Formula & Symmetry & Theory & Density [g/cm³] \\
\hline
Ag7Al2 & P-3m1 & r2SCAN & 8.90 \\